Computed values

GGA-PBE predicts that the (0001) surface plane of Tl₆TeO₆ (#148) (3.7-Å-thick slab) has an ionization potential (IP) of 5.25 eV.

rev-vdW-DF2 predicts that a sheet of CrAlO2Cl2 (Pmm2) (2 layers) (remark: doubtful) has an ionization potential (IP) of 5.95 eV.

PBE+D3(BJ) gives the (010) surface of Ga5As3Sb2 (Cm) (4.2 Å film) an ionization potential (IP) of 4.96 eV.

r²SCAN predicts that the (111) surface plane of cubic barium dichloride (#225) (12.5-Å-thick slab) has an ionization potential (IP) of 7.44 eV.

r²SCAN predicts that the (112̄0) surface plane of Cd₂HgS₂Se (#156) (8.5-Å-thick slab) has an ionization potential (IP) of 6.01 eV.

LDA gives a (001)-oriented slab of strontium monosulfide (about 9 Å thick, with barium in place of the outermost strontium) an ionization potential (IP) of 3.81 eV.

GGA-PBEsol gives the (010) surface plane of monoclinic zirconium(IV) oxide (#14) (10.5-Å-thick slab) an ionization potential (IP) of 3.66 eV.

PBE0@PBE predicts that an ultrathin sheet of MoSSe (#164) (2-layer-thick film) has an ionization potential (IP) of 5.13 eV.

TPSS predicts that an ultrathin sheet of 3R-molybdenum(IV) selenide (2-layer-thick film) (remark: doubtful) has an ionization potential (IP) of 5.09 eV.

GGA-PBE predicts that an ultrathin sheet of Al₂SeS (remark: doubtful) has an ionization potential (IP) of 6.26 eV.

GGA-PBEsol predicts that the (112̄0) surface plane of Al₂InP₂As (#156) (6.0-Å-thick slab) has an ionization potential (IP) of 5.48 eV.

GGA-PBEsol gives the (112̄0) surface plane of SnGe₃ (#160) (d_slab = 6.3 Å, hydrogen termination) an ionization potential (IP) of 4.60 eV.

HSE06@PBE predicts that the (100) surface plane of tetragonal hafnium(IV) oxide (5.3-Å-thick slab) has an ionization potential (IP) of 5.90 eV.

GGA-PBE predicts that the (100) surface of Cu2CdTiS4 (I-42m) (8.2 Å film) has an ionization potential (IP) of 6.07 eV.

GGA-PBE gives a sheet of HfSSe (Cm) (1 layer) an ionization potential (IP) of 5.94 eV.

HSE gives the (110) surface of LiH (Fm-3m) (18.3 Å film) an ionization potential (IP) of 5.02 eV.